DFT results

[a fit to the RPA's screening (on r2SCAN's bands)] AsHgMoPSe2 in P3m1: screening wavenumber = 1.27 Å⁻¹
[a fit to the RPA's screening (on r2SCAN's bands)] Al2CuNaTe4 in C2/m: screening wavenumber = 1.12 Å⁻¹
[a fit to the RPA's screening (on r2SCAN's bands)] wurtzite ZnS in P63mc: screening wavenumber = 1.29 Å⁻¹
[a fit to the RPA's screening (on r2SCAN's bands)] selenium(IV) oxide in P6_3/m: screening wavenumber = 1.26 Å⁻¹
[a fit to the RPA's screening (on r2SCAN's bands)] Br5CsGe2 in P1: screening wavenumber = 1.12 Å⁻¹
[a fit to the RPA's screening (on r2SCAN's bands)] CdGeSeTe in P3m1: screening wavenumber = 1.18 Å⁻¹
[a fit to the RPA's screening (on r2SCAN's bands)] AlF7Mg2 in C2/m: screening wavenumber = 1.48 Å⁻¹
[a fit to the RPA's screening (on r2SCAN's bands)] B2BeS4 in I-4: screening wavenumber = 1.37 Å⁻¹